Computed values

## Ca2FeO3Br (P4/nmm)
DFT (LDA) results
remark: not the ground state
magnetization M: 0.6 μ_B/atom

## samarium scandium silicide (SmScSi) (I4/mmm)
DFT (r2SCAN) results
magnetization M: 2.0 μ_B/atom

## LiAgPbMnCl6 (R3)
BEEF-vdW results
magnetization M: 0.5 μ_B/atom

## intermetallic Fe2Co(11-20) surface (P-6m2), slab thickness = 3.6 Å
HSEsol results
remark: doubtful: the cells may differ in a second way, such as a distortion that only some of them made, so their differences needn't come from the stated change
magnetization M: 2.7 μ_B/atom

## intermetallic GdPdBi (F-43m)
hybrid DFT (HSE06) results
magnetization M: 2.3 μ_B/atom

## intermetallic ErAu2Sn (I4/mmm)
DFT (r2SCAN) results
magnetization M: 0.7 μ_B/atom

## TiMn2Al (Fm-3m)
DFT (r2SCAN) results
remark: doubtful
magnetization M: 0.8 μ_B/atom

## HfTa2Nb2, (0001) film, about 10 Å thick (on the ordered crystal's own axes), with Ti for the outermost Ta
DFT (r2SCAN) results
magnetization M: 0.6 μ_B/atom

## hafnium manganese boride (Hf2MnB2) (P4/mbm), (101) surface plane, slab thickness = 7.3 Å
DFT (r2SCAN) results
magnetization M: 0.3 μ_B/atom

## barium lanthanum iron oxide (BaLaFeO4) (I4mm)
HISS results
magnetization M: 0.7 μ_B/atom

## MnPt2Cu6 (C2/m), (100) surface, 21.0 Å film
DFT (r2SCAN) results
remark: not the ground state
magnetization M: 0.5 μ_B/atom

## bismuth iron oxide (BiFeO3) (R-3c)
DFT (PBEsol) results
magnetization M: 0.6 μ_B/atom
experiment: BiFeO3 (perovskite): saturation moment per atom = 0.01 μB (in a saturating field, 5 K, weak ferromagnetism of canted antiferromagnet, epitaxial film, SQUID magnetometry)

## intermetallic Fe2CoPt3 (P2/m)
hybrid DFT (HSE06) results
magnetization M: 1.7 μ_B/atom

## scandium chromium oxide (ScCrO3) (Pnma)
hybrid DFT (HSE06) results
remark: not the ground state
magnetization M: 0.6 μ_B/atom

## intermetallic MnIn (P4/mmm)
DFT (r2SCAN) results
magnetization M: 1.9 μ_B/atom

## RuCo3 (P-3m1), (10-10) surface, 4.4 Å film
HSEsol results
magnetization M: 1.5 μ_B/atom